Simulation summary

Formula & System & Method & Remark & Result \\
\hline
amorphous Ga-Zn-O with Ga:Zn = 2:1 & O atom (bonded to 2 Ga and 1 Zn; 3.65 Å from the defect) at interstitial H (charge -1; as a hydroxyl; nearest metals Zn at 2.3 Å, Ga at 2.4 Å, Ga at 2.5 Å, Ga at 2.7 Å and Ga at 2.8 Å) & HSE06 on r²SCAN geometries & such values missed their lab check; a learned potential made the glass; metals trap two of the electrons; includes a lasting rearrangement of the glass & electric quadrupole coupling constant C_Q of the O-17 nucleus 5.58 MHz \\
amorphous In-Zn-O with In:Zn = 1:5 & O atom (bonded to 4 Zn; 3.14 Å from the defect) at an O vacancy holding two H (charge 0; as two H on metals; the missing O was bonded to 4 Zn; nearest metals Zn at 1.9 Å, Zn at 1.9 Å, Zn at 2.3 Å, Zn at 2.4 Å and Zn at 3.1 Å) & HSE06 on r²SCAN geometries & such values missed their lab check; a learned potential made the glass; the sign means little, as η is near 1 & electric quadrupole coupling constant C_Q of the O-17 nucleus 2.79 MHz \\
amorphous In-Ga oxide (In:Ga = 1:2) & O atom (bonded to 3 Ga at 1.84 to 1.91 Å), defect-free, quenched sample 8 & HSE06 on r²SCAN geometries & such values missed their lab check; a learned potential made the glass & electric quadrupole coupling constant C_Q of the O-17 nucleus 6.00 MHz \\
amorphous Ga-Zn-O with Ga:Zn = 1:2 & O atom (bonded to 4 Zn; 3.76 Å from the defect) at interstitial H (charge -1; as H on metal; nearest metals Zn at 1.7 Å, Ga at 1.7 Å, Zn at 2.7 Å, Zn at 3.0 Å and Zn at 3.1 Å) & r2SCAN meta-GGA & such values missed their lab check; a learned potential made the glass; usually not the lowest form at this charge; the sign means little, as η is near 1 & electric quadrupole coupling constant C_Q of the O-17 nucleus 1.33 MHz; quadrupolar asymmetry parameter ηQ 0.92 \\
amorphous Ga-Zn oxide (Ga:Zn = 1:5) & O atom (neighbours Zn at 1.97 Å (which has 3 O), Zn at 1.98 Å (4 O), Zn at 1.98 Å (3 O), Zn at 1.98 Å (4 O); 2.65 Å from the defect) at an O vacancy (charge 0; the missing O was bonded to 4 Zn; nearest metals Zn at 1.5 Å, Zn at 1.8 Å, Zn at 1.9 Å, Zn at 2.5 Å and Zn at 3.3 Å) & HSE06 on r²SCAN geometries & such values missed their lab check; a learned potential made the glass & electric quadrupole coupling constant C_Q of the O-17 nucleus -3.79 MHz; quadrupolar asymmetry parameter ηQ 0.69 \\
amorphous In-Ga-Zn oxide (In:Ga:Zn = 2:1:1) & O atom (bonded to 2 In, 1 Ga and 1 Zn; 2.77 Å from the defect) at an O vacancy holding one H (charge -1; as H on metal; the missing O was bonded to 1 In, 1 Ga and 1 Zn; nearest metals Ga at 1.5 Å, In at 1.8 Å, Zn at 2.1 Å, In at 3.6 Å and In at 3.6 Å) & r2SCAN meta-GGA & such values missed their lab check; a learned potential made the glass; it may ionize in a larger cell; metals trap two of the electrons, and in HSE06 such forms are almost never as stable as charge +1 & electric quadrupole coupling constant C_Q of the O-17 nucleus 3.05 MHz; quadrupolar asymmetry parameter ηQ 0.80 \\
amorphous In-Ga-O with In:Ga = 2:1 & O atom (neighbours Ga at 1.84 Å (which has 4 O), Ga at 1.92 Å (4 O), In at 2.18 Å (5 O); 3.68 Å from the defect) at an O vacancy holding one H (charge +1; as H on metal; the missing O was bonded to 1 In and 2 Ga; nearest metals In at 1.6 Å, Ga at 1.9 Å, Ga at 3.2 Å, In at 3.2 Å and Ga at 3.3 Å) & LAK on r²SCAN geometries & such values missed their lab check; a learned potential made the glass; includes a lasting rearrangement of the glass & electric quadrupole coupling constant C_Q of the O-17 nucleus 4.86 MHz; quadrupolar asymmetry parameter ηQ 0.40 \\
amorphous In-Zn-O with In:Zn = 1:2 & O atom (bonded to 1 In and 3 Zn; 2.50 Å from the defect) at an O vacancy (charge 0; the missing O was bonded to 5 Zn; nearest metals Zn at 1.7 Å, Zn at 1.8 Å, Zn at 2.0 Å, Zn at 2.1 Å and Zn at 2.5 Å) & LAK on r²SCAN geometries & such values missed their lab check; a learned potential made the glass; it may ionize in a larger cell & electric quadrupole coupling constant C_Q of the O-17 nucleus 1.67 MHz \\
amorphous multicomponent oxide with In, Ga and Zn cations in a mole ratio of 1:4:1 & O atom (bonded to 3 Ga at 1.85 to 1.95 Å), defect-free, quenched sample 7 & HSE06 on r²SCAN geometries & such values missed their lab check; a learned potential made the glass & electric quadrupole coupling constant C_Q of the O-17 nucleus 6.87 MHz \\
amorphous Ga-Zn-O with Ga:Zn = 1:1 & O atom (bonded to 1 Ga and 2 Zn; to 2 Ga and 2 Zn without the defect; 3.39 Å from the defect) at an O vacancy (charge +2; the missing O was bonded to 2 Ga and 1 Zn; nearest metals Ga at 2.0 Å, Ga at 2.4 Å, Zn at 2.7 Å, Ga at 3.5 Å and Ga at 3.7 Å) & LAK on r²SCAN geometries & such values missed their lab check; a learned potential made the glass & electric quadrupole coupling constant C_Q of the O-17 nucleus -4.66 MHz \\
amorphous multicomponent oxide with In, Ga and Zn cations in a mole ratio of 4:1:1 & O atom (bonded to 3 In; 2.72 Å from the defect) at interstitial H (charge +1; as a hydroxyl; nearest metals In at 2.4 Å, In at 2.6 Å, In at 2.7 Å, Ga at 2.8 Å and Ga at 2.8 Å) & LAK on r²SCAN geometries & such values missed their lab check; a learned potential made the glass; includes a lasting rearrangement of the glass & electric quadrupole coupling constant C_Q of the O-17 nucleus 5.34 MHz \\
amorphous In-Ga-Zn oxide (In:Ga:Zn = 1:2:1) & O atom (bonded to 1 Ga and 3 Zn; 3.65 Å from the defect) at interstitial H (charge -1; as H on metal; nearest metals Ga at 1.6 Å, In at 2.1 Å, Zn at 2.9 Å, Zn at 3.4 Å and Zn at 3.4 Å) & r2SCAN meta-GGA & such values missed their lab check; a learned potential made the glass; usually not the lowest form at this charge; includes a lasting rearrangement of the glass & electric quadrupole coupling constant C_Q of the O-17 nucleus 4.83 MHz; quadrupolar asymmetry parameter ηQ 0.56 \\
amorphous In-Ga-Zn oxide (In:Ga:Zn = 3:2:1) & O atom (bonded to 3 In and 1 Ga; 3.45 Å from the defect) at interstitial H (charge +1; as a hydroxyl; nearest metals Ga at 2.4 Å, In at 2.6 Å, Ga at 2.7 Å, Ga at 2.7 Å and In at 3.2 Å) & LAK on r²SCAN geometries & such values missed their lab check; a learned potential made the glass & electric quadrupole coupling constant C_Q of the O-17 nucleus 2.57 MHz \\
melt-quenched amorphous InGaZnO4 (quench rate 270 K/ps) & O atom (bonded to 1 Ga and 2 Zn; 2.88 Å from the defect) at an O vacancy holding one H (charge -1; as H on metal; the missing O was bonded to 1 In, 1 Ga and 2 Zn; nearest metals Ga at 1.7 Å, Zn at 1.9 Å, In at 2.1 Å, Zn at 2.2 Å and Zn at 3.4 Å) & r2SCAN meta-GGA & such values missed their lab check; a learned potential made the glass; metals trap two of the electrons, and in HSE06 such forms are almost never as stable as charge +1 & electric quadrupole coupling constant C_Q of the O-17 nucleus 3.64 MHz; quadrupolar asymmetry parameter ηQ 0.69 \\
amorphous In-Ga-Zn oxide (In:Ga:Zn = 3:1:2) & O atom (bonded to 2 In and 1 Zn; 3.04 Å from the defect) at an O vacancy (charge +2; the missing O was bonded to 2 In, 1 Ga and 1 Zn; nearest metals In at 1.9 Å, Ga at 2.0 Å, In at 2.6 Å, In at 2.9 Å and Zn at 3.2 Å) & HSE06 on r²SCAN geometries & such values missed their lab check; a learned potential made the glass; includes a lasting rearrangement of the glass & electric quadrupole coupling constant C_Q of the O-17 nucleus 4.48 MHz \\
amorphous In-Zn oxide (In:Zn = 2:1) & O atom (bonded to 2 In and 1 Zn; 2.88 Å from the defect) at interstitial H (charge -1; as a hydroxyl; nearest metals In at 2.4 Å, In at 2.6 Å, Zn at 2.7 Å, Zn at 2.7 Å and In at 2.8 Å) & HSE06 on r²SCAN geometries & such values missed their lab check; a learned potential made the glass; it may ionize in a larger cell; metals trap two of the electrons, and in HSE06 such forms are almost never as stable as charge +1 & electric quadrupole coupling constant C_Q of the O-17 nucleus 3.75 MHz \\
amorphous multicomponent oxide with In, Ga and Zn cations in a mole ratio of 2:1:3 & O atom (bonded to 1 In, 1 Ga and 2 Zn; 2.80 Å from the defect) at an O vacancy holding one H (charge -1; as H on metal; the missing O was bonded to 2 In, 1 Ga and 1 Zn; nearest metals In at 1.8 Å, In at 2.2 Å, Ga at 2.4 Å, Zn at 2.8 Å and Zn at 3.4 Å) & r2SCAN meta-GGA & such values missed their lab check; a learned potential made the glass; it may ionize in a larger cell; metals trap two of the electrons, and in HSE06 such forms are almost never as stable as charge +1; includes a lasting rearrangement of the glass & electric quadrupole coupling constant C_Q of the O-17 nucleus 2.81 MHz; quadrupolar asymmetry parameter ηQ 0.77 \\
amorphous In-Ga-Zn oxide (In:Ga:Zn = 1:3:2) & O atom (bonded to 1 In and 2 Ga; 3.92 Å from the defect) (the lower in coupling of 2 such) at interstitial H (charge +1; as a hydroxyl; nearest metals Ga at 2.4 Å, Ga at 2.5 Å, Ga at 2.5 Å, Zn at 2.6 Å and In at 3.1 Å) & HSE06 on r²SCAN geometries & such values missed their lab check; a learned potential made the glass & electric quadrupole coupling constant C_Q of the O-17 nucleus 5.11 MHz \\
amorphous multicomponent oxide with In, Ga and Zn cations in a mole ratio of 1:1:4 & O atom (bonded to 2 In and 2 Zn; 3.36 Å from the defect) at an O vacancy (charge +2; the missing O was bonded to 1 In and 2 Zn; nearest metals Zn at 1.9 Å, Zn at 2.2 Å, Zn at 2.6 Å, In at 3.0 Å and In at 3.4 Å) & HSE06 on r²SCAN geometries & such values missed their lab check; a learned potential made the glass & electric quadrupole coupling constant C_Q of the O-17 nucleus -2.47 MHz \\
amorphous In-Zn-O with In:Zn = 1:3 & O atom (bonded to 1 In and 3 Zn; 3.16 Å from the defect) at an O vacancy with one H 3.9 Å away (charge -1; as H on metal; the missing O was bonded to 1 In and 3 Zn; the metals nearest to the vacant site are Zn at 1.5 Å, Zn at 1.7 Å, Zn at 1.8 Å, Zn at 2.6 Å and Zn at 2.9 Å) & LAK on r²SCAN geometries & such values missed their lab check; a learned potential made the glass; metals trap two of the electrons, and in HSE06 such forms are almost never as stable as charge +1 & electric quadrupole coupling constant C_Q of the O-17 nucleus -0.95 MHz \\
Ga2O3 in the amorphous state & O atom (bonded to 3 Ga at 1.82 to 1.93 Å) (the lower in coupling of 2 such), defect-free, quenched sample 7 & r2SCAN meta-GGA & such values missed their lab check; a learned potential made the glass & electric quadrupole coupling constant C_Q of the O-17 nucleus 3.55 MHz; quadrupolar asymmetry parameter ηQ 0.56 \\
amorphous In-Ga-Zn oxide (In:Ga:Zn = 2:1:2) & O atom (bonded to 1 Ga and 3 Zn at 1.87 to 2.18 Å), defect-free, quenched sample 7 & r2SCAN meta-GGA & such values missed their lab check; a learned potential made the glass & electric quadrupole coupling constant C_Q of the O-17 nucleus 3.41 MHz; quadrupolar asymmetry parameter ηQ 0.66 \\
amorphous In-Ga-O with In:Ga = 3:1 & O atom (bonded to 2 In and 1 Ga; 2.88 Å from the defect) at an O vacancy with one H 2.3 Å away (charge -1; as H on metal; the missing O was bonded to 3 In; the metals nearest to the vacant site are In at 1.3 Å, In at 2.0 Å, In at 2.5 Å, In at 3.7 Å and In at 3.8 Å) & r2SCAN meta-GGA & such values missed their lab check; a learned potential made the glass; the structure isn't a minimum in HSE06; it may ionize in a larger cell; metals trap two of the electrons, and in HSE06 such forms are almost never as stable as charge +1 & electric quadrupole coupling constant C_Q of the O-17 nucleus 5.16 MHz; quadrupolar asymmetry parameter ηQ 0.29 \\
amorphous multicomponent oxide with In, Ga and Zn cations in a mole ratio of 10:1:1 & O atom (bonded to 3 In and 1 Zn; 3.27 Å from the defect) at an O vacancy holding two H (charge +2; as one H on metal and a hydroxyl; the missing O was bonded to 2 Ga and 1 Zn; nearest metals Ga at 1.8 Å, Zn at 1.9 Å, Ga at 2.8 Å, Ga at 3.2 Å and In at 3.5 Å) & r2SCAN meta-GGA & such values missed their lab check; a learned potential made the glass & electric quadrupole coupling constant C_Q of the O-17 nucleus 1.72 MHz; quadrupolar asymmetry parameter ηQ 0.69 \\